Relaxed structures from a DFT study of Ta on Al's site in Al7BN8 (Cm)

They can include metastable forms and reference structures, such as a clean host or a free molecule. Learned potentials proposed many of the starting structures, and made any amorphous part.

A periodic cell (Al41B6N48Ta, charge -2, net moment 2 μB), relaxed in HSE06 with forces of up to 0.31 eV/Å left:
96
Lattice="9.7657 0 0.0055 4.8829 -9.1373 0.0027 -0.0177 0 -10.5579" pbc="T T T"
Al 4.884 -3.051 -10.551
Al 5.01 -6.075 -10.548
N 12.875 -6.098 -10.525
Al 9.735 -6.043 -10.537
N 7.993 -3.087 -10.511
Al 9.862 -3.06 -10.544
Al 2.465 -1.496 -9.734
N 10.35 -1.505 -9.672
N 5.452 -7.621 -9.649
N 10.295 -7.616 -9.63
Al 12.222 -7.585 -9.637
Al 7.401 -4.657 -9.553
Al 2.496 -4.6 -9.632
N 10.391 -4.57 -9.624
N 5.483 -4.54 -9.634
N 5.501 -1.551 -9.629
Al 7.374 -1.578 -9.642
Ta 7.579 -7.525 -9.482
Al 4.926 -7.577 -7.877
Al 4.979 -4.562 -7.852
Al 9.753 -4.587 -7.867
Al 9.784 -1.567 -7.894
N 3.001 -1.46 -7.893
Al 4.938 -1.472 -7.852
Al 9.818 -7.577 -7.79
N 12.775 -7.46 -7.791
N 3.05 -4.698 -7.79
N 7.894 -1.577 -7.802
N 7.869 -4.215 -7.705
N 7.947 -7.991 -7.546
B 2.294 -0.098 -7.511
Al 7.431 -6.042 -7.149
N 0.792 -0.042 -7.102
Al 12.254 -9.103 -6.954
N 5.556 -6.087 -7.005
N 10.627 -6.062 -6.993
B 12.232 -6.063 -6.992
Al 2.481 -3.059 -6.989
N 10.411 -3.055 -7.012
N 5.673 -2.994 -7.006
B 7.334 -2.965 -6.986
N 10.413 -9.12 -6.938
N 12.782 -6.074 -5.405
N 7.874 -2.983 -5.392
N 12.959 -9.116 -5.251
Al 4.913 -6.074 -5.295
N 8.03 -6.065 -5.333
Al 9.904 -6.078 -5.257
N 3.134 -3.036 -5.262
Al 5.017 -3.013 -5.256
Al 9.766 -3.039 -5.29
Al 0.219 -0.002 -5.282
Al 9.754 -9.125 -5.183
N 3.101 -0.019 -4.855
N 5.512 -7.569 -4.378
Al 12.31 -7.625 -4.367
Al 7.409 -7.539 -4.353
N 5.508 -4.572 -4.379
Al 7.394 -4.568 -4.436
Al 2.516 -4.536 -4.375
N 10.402 -4.531 -4.364
N 10.447 -7.593 -4.344
Al 2.506 -1.589 -4.274
N 10.381 -1.56 -4.349
N 5.561 -1.508 -4.333
Al 7.422 -1.464 -4.346
Al 4.981 -7.613 -2.598
Al 9.845 -7.578 -2.587
N 7.937 -4.639 -2.612
Al 9.847 -4.575 -2.591
Al 4.975 -4.547 -2.597
Al 4.959 -1.54 -2.584
Al 9.856 -1.513 -2.57
N 12.832 -7.745 -2.511
N 7.927 -7.397 -2.527
N 3.059 -4.46 -2.531
N 3.038 -1.746 -2.461
N 7.945 -1.376 -2.489
Al 7.414 -9.117 -1.785
N 10.617 -9.129 -1.763
N 5.698 -6.074 -1.767
B 7.371 -6.072 -1.785
N 5.57 -9.127 -1.734
N 10.447 -6.078 -1.703
Al 12.284 -6.093 -1.702
B 2.483 -3.051 -1.701
Al 7.402 -3.059 -1.694
N 10.597 -3.054 -1.73
N 5.561 -3.042 -1.711
B 7.362 0 -1.735
N 7.884 -5.997 -0.348
N 12.742 -9.136 -0.122
N 2.997 -3.079 -0.131
N 3.213 -0.075 -0.1
Al 4.893 -9.122 -0.014
Al 5.061 -0.037 -0.02

A periodic cell (Al41B6N48Ta, charge -2), relaxed in DD-RSH-CAM with forces of up to 0.23 eV/Å left:
96
Lattice="9.7657 0 0.0055 4.8829 -9.1373 0.0027 -0.0177 0 -10.5579" pbc="T T T"
Al 9.694 -6.066 -10.539
N 12.873 -6.079 -10.525
N 7.991 -3.083 -10.519
Al 9.86 -3.063 -10.547
Al 4.867 -3.03 -10.547
N 5.447 -7.584 -9.65
N 10.316 -1.513 -9.677
Al 2.443 -1.407 -9.665
N 10.314 -7.604 -9.618
Al 12.225 -7.565 -9.636
Al 2.478 -4.579 -9.636
Al 7.402 -4.644 -9.584
N 10.365 -4.585 -9.63
N 5.482 -4.529 -9.635
Al 7.384 -1.58 -9.639
N 5.52 -1.541 -9.633
Ta 7.472 -7.637 -9.472
Al 4.897 -7.605 -7.856
Al 4.974 -4.573 -7.856
Al 9.781 -4.566 -7.86
Al 9.784 -1.561 -7.888
N 3.045 -1.513 -7.89
Al 4.943 -1.499 -7.851
Al 9.838 -7.612 -7.784
N 12.763 -7.47 -7.792
N 3.04 -4.71 -7.79
N 7.894 -1.604 -7.801
N 7.887 -4.262 -7.719
B 2.255 -0.062 -7.731
N 7.966 -7.964 -7.543
Al 7.454 -6.074 -7.117
N 0.759 -0.039 -7.104
Al 12.259 -9.128 -6.953
N 5.571 -6.107 -7.027
N 10.605 -6.068 -6.996
B 12.227 -6.065 -6.996
Al 2.497 -3.052 -6.984
N 5.689 -3.022 -7.007
B 7.345 -2.997 -6.991
N 10.423 -3.049 -7.006
N 5.537 -0.006 -6.935
N 12.787 -6.078 -5.412
N 7.887 -2.996 -5.395
Al 4.923 -6.082 -5.305
N 8.03 -6.066 -5.313
Al 9.903 -6.08 -5.252
Al 5.021 -3.02 -5.259
Al 9.777 -3.038 -5.284
Al 0.223 -0.009 -5.29
Al 9.76 -9.133 -5.175
N 12.956 -9.122 -5.249
N 3.139 -3.039 -5.248
N 3.128 -0.014 -4.79
N 5.514 -7.575 -4.381
Al 12.312 -7.628 -4.372
N 5.512 -4.578 -4.385
Al 7.397 -4.566 -4.427
Al 2.519 -4.539 -4.372
N 10.408 -4.535 -4.363
Al 7.427 -1.473 -4.351
N 10.453 -7.591 -4.345
Al 7.41 -7.542 -4.34
Al 2.515 -1.587 -4.265
N 10.391 -1.559 -4.341
N 5.569 -1.521 -4.331
Al 4.981 -7.612 -2.602
Al 9.843 -7.573 -2.593
N 7.94 -4.62 -2.611
Al 9.848 -4.568 -2.59
Al 4.969 -4.541 -2.605
Al 4.963 -1.538 -2.585
Al 9.864 -1.505 -2.564
N 12.834 -7.738 -2.513
N 7.923 -7.385 -2.522
N 3.058 -4.464 -2.53
N 7.952 -1.37 -2.492
N 3.04 -1.733 -2.444
Al 7.433 -9.107 -1.792
N 10.627 -9.124 -1.771
N 5.687 -6.068 -1.78
B 7.357 -6.07 -1.78
N 5.583 -9.116 -1.718
B 12.249 -9.129 -1.747
N 10.435 -6.077 -1.696
Al 12.274 -6.087 -1.7
Al 7.396 -3.05 -1.696
B 2.479 -3.028 -1.677
N 5.555 -3.04 -1.709
N 10.595 -3.049 -1.727
N 7.827 -6.003 -0.341
N 12.742 -9.121 -0.116
N 2.979 -3.044 -0.117
N 3.271 -0.022 -0.098
Al 4.877 -9.128 -0.007
Al 5.016 -6.039 -0.015
Al 5.113 -0.022 -0.02

A periodic cell (Al41B6N48Ta, charge -2, net moment 2 μB), relaxed in DD-RSH-CAM with forces of up to 0.20 eV/Å left:
96
Lattice="9.7657 0 0.0055 4.8829 -9.1373 0.0027 -0.0177 0 -10.5579" pbc="T T T"
Al 4.884 -3.049 -10.552
Al 5.008 -6.075 -10.549
N 12.873 -6.094 -10.527
Al 9.735 -6.043 -10.535
N 7.993 -3.081 -10.51
Al 9.86 -3.057 -10.544
N 5.438 -7.62 -9.654
Al 2.465 -1.496 -9.734
N 10.349 -1.504 -9.673
N 10.303 -7.617 -9.632
Al 12.231 -7.584 -9.64
Al 7.397 -4.653 -9.558
Al 2.49 -4.602 -9.635
N 10.387 -4.566 -9.627
N 5.478 -4.538 -9.635
Al 7.371 -1.575 -9.642
N 5.5 -1.55 -9.626
Ta 7.59 -7.515 -9.482
Al 4.931 -7.575 -7.881
Al 4.977 -4.565 -7.853
Al 9.753 -4.593 -7.87
Al 9.787 -1.567 -7.894
N 3 -1.464 -7.889
Al 9.817 -7.576 -7.793
N 12.778 -7.466 -7.79
N 3.047 -4.696 -7.792
N 7.895 -1.575 -7.803
Al 4.938 -1.472 -7.848
N 7.868 -4.22 -7.707
N 7.952 -8.002 -7.535
B 2.298 -0.1 -7.503
Al 7.432 -6.045 -7.148
N 0.795 -0.042 -7.099
Al 12.251 -9.106 -6.954
N 5.556 -6.087 -7.004
N 10.628 -6.064 -6.988
B 12.234 -6.066 -6.99
Al 2.475 -3.061 -6.986
N 10.407 -3.059 -7.015
N 5.671 -2.996 -7.007
B 7.338 -2.972 -6.989
N 10.411 -9.118 -6.939
N 12.785 -6.074 -5.4
N 7.877 -2.985 -5.391
N 12.955 -9.116 -5.252
Al 4.917 -6.075 -5.296
N 8.029 -6.068 -5.332
Al 9.903 -6.078 -5.255
N 3.135 -3.035 -5.262
Al 5.016 -3.012 -5.257
Al 9.768 -3.04 -5.292
Al 0.211 -0.002 -5.282
Al 9.761 -9.126 -5.18
N 3.112 -0.019 -4.841
N 5.513 -7.572 -4.379
Al 12.306 -7.627 -4.368
N 5.509 -4.57 -4.381
Al 7.394 -4.57 -4.437
Al 2.514 -4.533 -4.375
N 10.402 -4.53 -4.364
N 10.382 -1.559 -4.351
Al 7.418 -1.466 -4.35
N 10.446 -7.592 -4.343
Al 7.411 -7.541 -4.349
Al 2.507 -1.589 -4.275
N 5.56 -1.511 -4.332
Al 4.981 -7.613 -2.598
Al 9.846 -7.573 -2.587
N 7.937 -4.631 -2.615
Al 9.847 -4.573 -2.591
Al 4.976 -4.545 -2.599
Al 4.959 -1.542 -2.583
Al 9.857 -1.509 -2.573
N 12.832 -7.741 -2.514
N 7.926 -7.4 -2.524
N 3.06 -4.464 -2.532
N 3.038 -1.746 -2.464
N 7.946 -1.38 -2.494
Al 7.412 -9.12 -1.775
N 10.616 -9.128 -1.763
N 5.695 -6.071 -1.768
B 7.374 -6.072 -1.786
N 5.57 -9.125 -1.737
N 10.445 -6.076 -1.702
Al 12.279 -6.092 -1.7
Al 7.398 -3.058 -1.691
N 10.595 -3.051 -1.729
B 2.484 -3.048 -1.702
N 5.559 -3.042 -1.711
B 7.362 -0.002 -1.738
N 7.888 -5.982 -0.354
N 2.997 -3.08 -0.128
N 3.219 -0.087 -0.098
N 7.861 0 -0.127
Al 4.894 -9.12 -0.017
Al 5.062 -0.037 -0.019
